DFT results

LAK gives a 2D slab of SiP (isotropic in-plane strain of -2%) an electron affinity of 3.71 eV.
DFT-r2SCAN gives CSi3 (P3m1) (-1% biaxial strain in the (0001) plane) a lattice constant a of 3.381 Å, a lattice constant c of 11.74 Å, a density of 2.752 g/cm³, a mean distance to the nearest neighbour of 2.018 Å, a shortest distance from Si to its first shell of neighbours of 1.904 Å and a longest distance from Si to its first shell of neighbours of 2.346 Å.
MACE-MPA-0 (machine-learned potential) predicts that HfSnS4 (#7) has a shear modulus (Hill average) of 24.28 GPa, a Young's modulus (Hill average) of 62.68 GPa, a Poisson's ratio (Hill average) of 0.291, a longitudinal speed of sound in a polycrystal of 3.813 km/s, a transverse speed of sound in a polycrystal of 2.071 km/s and an elastic Debye temperature of 250.1 K.
DFT-PBEsol predicts that ordered Hf0.5Zr0.5O2 (#50) has a volume of 10.9 Å³ per atom.
DFT-PBE gives TaNbO5 (#25) (-1% uniaxial deformation along [001]) a volume of 14.1 Å³ per atom.
DFT-PBEsol predicts that CoNiGeSi (P21/m) (remark: doubtful: it includes the strain energy of another functional's geometry) has an energy of formation of -0.47 eV per atom.
DFT-HSE06 predicts that a 2D slab of ZrNBr (isotropic in-plane strain of -1%) has an electron affinity of 4.18 eV.
DFT-PBEsol gives Fe3Co2Mn (P-3m1) (+1% biaxial strain in the (10-10) plane) a lattice constant c of 4.895 Å, a density of 8.481 g/cm³, a mean distance to the nearest neighbour of 2.416 Å, a shortest distance from Co to its first shell of neighbours of 2.416 Å, a longest distance from Co to its first shell of neighbours of 2.454 Å and a strain normal to the (10-10) plane of -0.760 %.